{"compound": "P63mc GaN containing 1.2×10²¹ cm⁻³ of Se_N substitutional defects (2.78% of N sites)", "system": "periodic array of neutral dopants, at the undoped r2SCAN lattice, no spin-orbit coupling", "method": "r2SCAN", "remark": "the same calculation in HSE06 missed its lab check", "optical effective mass for E ∥ c (pure host, rigid bands, equal electron count) [m_0]": 0.429, "rigid-band optical mass m*_opt perpendicular to c of the undoped crystal at matched electron density [m_0]": 0.482}
{"compound": "the gas-phase abstraction IrCl3 + H → IrCl2 + HCl", "method": "ωB97X-D3(BJ)", "activation entropy at 298 K and 1 bar (from separated reactants, quartet path) [J/(mol K)]": -96.8, "zero-point contribution to the activation enthalpy (from separated reactants, quartet path) [kJ/mol]": 12.9}
{"compound": "3-hexyne adsorbed on bare Ru(0001)", "system": "coverage 0.99 per nm², intact", "method": "vdW-DF2", "length of the shortest adsorbate-to-surface C-Ru bond [Å]": 2.13}
{"compound": "rhombohedral FOY", "system": "hydrogen-on-fluorine substitution (HF), with the pure elements as reservoirs", "method": "rev-vdW-DF2 with HSE06 band edges", "remark": "not checked against measurements", "defect formation energy at mid-gap [eV]": 5.03, "energetically most favorable charge state, Fermi level halfway between VBM and CBM [e]": 0.00}
{"compound": "monoclinic HfO2", "space_group": "No. 14", "system": "mercury-on-hafnium substitution (HgHf), net spin 1 μB at charge +1 and 0 μB at charge 0", "method": "r2SCAN", "remark": "the host also self-traps holes; such barriers missed their lab check, and real ones can be far lower", "classical hole capture barrier at charge 0 from the configuration coordinate diagram [eV]": 0.01, "Marcus barrier for hole capture in charge state 0 [eV]": 0.03}
{"compound": "the reaction CH2NH2* → CH2NH* + H* on Si-terminated ZrSi2(021) (axes c < a < b)", "method": "r2SCAN+rVV10//rev-vdW-DF2", "remark": "the same calculation in rev-vdW-DF2 missed its lab check", "reaction barrier measured from the adsorbed reactant [eV]": 1.42}
{"compound": "Cu on W's site in free-standing monolayer 2H-WSe2", "method": "HSE06", "highest accessible stable charge state q [e]": 1, "lowest accessible stable charge state q [e]": -1}
{"compound": "the reactant complex of the gas-phase ligand exchange PtCl2(CO)2 + BH3 → PtHCl(CO)2 + BH2Cl", "system": "singlet", "method": "PBE0-D3(BJ)//ωB97X-D3(BJ)", "remark": "not checked against measurements", "ΔH(298 K) relative to separated reactants [kJ/mol]": -44.0}
{"compound": "amorphous indium zinc oxide with an atomic In:Zn ratio of 1:1", "system": "O atom (neighbours Zn at 1.89 Å (which has 4 O), Zn at 1.90 Å (4 O), In at 2.04 Å (4 O); 3.15 Å from the defect) at an O vacancy (charge +1; the missing O was bonded to 1 In and 3 Zn; nearest metals In at 1.8 Å, Zn at 1.9 Å, Zn at 2.2 Å, Zn at 2.6 Å and Zn at 3.3 Å)", "method": "r2SCAN", "remark": "a learned potential made the glass; it may ionize in a larger cell; this form is never the stable one in HSE06", "s-channel spin population in the atom's projector augmented-wave sphere [electrons]": 0.003, "p-orbital spin population in the atom's PAW sphere [electrons]": 0.046}
{"compound": "gaseous BMe2(NCO)", "system": "name: (isocyanato)dimethylborane", "method": "B2GP-PLYP-D3(BJ)//ωB97X-D3(BJ)", "remark": "not checked against measurements; the ion is at best metastable", "adiabatic electron affinity (AEA) [eV]": -0.38, "vertical photodetachment energy of the anion [eV]": 1.13}
{"compound": "intermediate in the aqueous cleavage of the Si-F bond of Si(OSiH3)3-F (a cluster model of fluorinated SiO2) by HO2⁻ (keeping its O-O bond)", "system": "3 further explicit waters, etchant at 1 mol/L, associative path; at this point: adduct", "method": "ωB97M-V/SMD//B3LYP-D4", "Si-F Wiberg bond order (bond to the leaving group)": 0.44, "charge of the central Si in Knizia's intrinsic atomic orbital scheme [e]": 1.89, "intrinsic atomic orbital (IAO) charge of the departing fluorine [e]": -0.62}
{"compound": "the gas-phase reaction Ti(NMe2)4(thf) → Ti(NMe2)4 + THF", "system": "thf: tetrahydrofuran", "method": "PBE0-D3(BJ)", "remark": "not checked against measurements; a ligand is only loosely held", "bond dissociation enthalpy at 298 K [kJ/mol]": 20.4, "reaction entropy at 298 K and 1 bar [J/(mol K)]": 163}
{"compound": "alpha-quartz O2Si", "system": "interstitial silicon (Si_i), in its lowest form at each charge", "method": "HSE06", "remark": "not checked against measurements", "formation enthalpy change ΔHf of the defect (q = +2, EF = E_VBM) at -1.5% hydrostatic volumetric strain [meV]": 60, "formation enthalpy change ΔHf of the defect (q = +2, EF = E_VBM) at +1.5% hydrostatic volumetric strain [meV]": -44, "E_form(ε_biax = -2%) − E_form(ε_biax = 0), (001) plane, q = +2, EF = EV [meV]": 187, "ΔE_form (-1% strain, uniaxial stress ∥ [100], q = +2, EF at VBM, most stable orientation) [meV]": -2, "ΔE_form (+1% strain, uniaxial stress ∥ [100], q = +2, EF at VBM, most stable orientation) [meV]": -71}
{"compound": "gas-phase reaction Ge(hfac)2 → Ge(hfac) + hfac", "system": "hfac: hexafluoroacetylacetonato", "method": "a collision-limit estimate on r2SCAN-D4//PBE0-D3(BJ)", "remark": "not checked against measurements", "log10 of an upper bound on the high-pressure rate constant in s⁻¹ at 200 °C": -13.8, "log10 of an upper bound on the high-pressure rate constant in s⁻¹ at 300 °C": -7.7, "log10 of an upper bound on the high-pressure rate constant in s⁻¹ at 400 °C": -3.5}
{"compound": "added Al atom in a-MgAl2O4", "system": "charge 0, mean over cells", "method": "r2SCAN", "remark": "not checked against measurements; a learned potential made the glass; charge or spin leaves the guest in some cells", "barrier to diffuse 10 Å from its lowest-energy site [eV]": 2.31}
{"compound": "clean TiN(100) slab", "system": "O atom (bonded to C, and to Ti of the surface; O-C 1.24 Å, O-surface Ti 2.10 Å) of intact adsorbed W(CO)6, coverage 0.86 per nm²", "method": "r2SCAN on r2SCAN+rVV10 geometries", "ground-state Bader charge of O [e]": -1.23, "Bader charge on core-ionised O, counting the hole's positive charge [e]": -0.79, "ΔN_Bader of the adsorbate (core-hole state minus ground state, overestimates charge transfer)": 0.86}